First-principles data

Within r2SCAN+rVV10, a substrate-free ZrO2 film 6 cation layers thick, cut parallel to the (010) plane of the monoclinic P21/c crystal (each surface carrying 3 added H2O per 27 Å²) (remark: not checked against measurements) is found to have a Δd_1,2/d_bulk (cation layers counted from the surface, average of both surfaces) of 0.3 %, a Δd_2,3/d_bulk (cation layers counted from the surface, average of both surfaces) of 0.1 % and a Δd_3,4/d_bulk (cation layers counted from the surface, average of both surfaces) of 0.0 %.
a substrate-free Hf0.5Zr0.5O2 film 5 cation layers thick, cut parallel to the (111) plane of the monoclinic P21/c crystal (alternating Hf/Zr layers, NH substituted for O at 4 site(s) per 49 Å² cell on each side) was studied in r2SCAN+rVV10 (remark: not checked against measurements; sensitive to the arrangement of H), where its relaxation of the metal-layer spacing d_1,2 compared with the bulk crystal (first layer on the side with the higher vacuum energy level) equals -1.3 %, its relaxation of the metal-layer spacing d_2,3 compared with the bulk crystal (first layer on the side with the higher vacuum energy level) equals 0.0 %, its relaxation of the metal-layer spacing d_3,4 compared with the bulk crystal (first layer on the side with the higher vacuum energy level) equals 0.0 % and its relaxation of the metal-layer spacing d_4,5 compared with the bulk crystal (first layer on the side with the higher vacuum energy level) equals -1.3 %.
Within r2SCAN+rVV10, a substrate-free HfO2 film 6 cation layers thick, cut parallel to the (100) plane of the monoclinic P21/c crystal (each surface carrying 2 added HF per 27 Å²) (remark: not checked against measurements) is found to have a Δd_1,2/d_bulk (cation layers counted from the surface, average of both surfaces) of 0.4 %, a Δd_2,3/d_bulk (cation layers counted from the surface, average of both surfaces) of 0.0 % and a Δd_3,4/d_bulk (cation layers counted from the surface, average of both surfaces) of 0.1 %.